Computed values

Al in contact with InP(100) by r2SCAN with HSE06 band edges (remark: this method failed a lab check: a barrier's change between two contacts on one III–V crystal; this method failed a lab check: a barrier's change between two nitrides or other such compounds on Si or Ge) -> electron barrier height 0.230 eV, hole barrier height 1.11 eV; vs experiment: Al on InP: Schottky barrier for electrons = 0.52 eV ((110) face, 300 K, n-type, chemically etched surface, C-V), Schottky barrier for holes = 0.89 eV ((100) face, 300 K, p-type, chemically etched surface, I-V)
InOBr/MoS2 van der Waals heterostructure by r2SCAN+rVV10 with HSE06 band edges (remark: this method failed a lab check: barrier for holes) -> valence band lineup (MoS2 measured from InOBr) 1.69 eV